First-principles data

formula & symmetry & system & functional & remark & ¹⁷⁷Hf A-tensor eigenvalue of smallest magnitude [MHz] & ¹⁷⁷Hf A-tensor eigenvalue of intermediate magnitude [MHz] & largest-magnitude principal value of the ¹⁷⁷Hf hyperfine tensor [MHz] \\
\hline
monoclinic HfO2 & P21/c & interstitial Cu, charge 0, spin 1/2, about C1 symmetry, nucleus: Hf with 7 O at 2.04 to 2.29 Å, 4.29 Å from the atom with the most spin & HSE06 & hardly checked against measurements for such a metal; this charge is never the stable one; the orbital term is left out, and may be large; the isotropic part lacks core polarization & 40.5 & 41.3 & 44.5 \\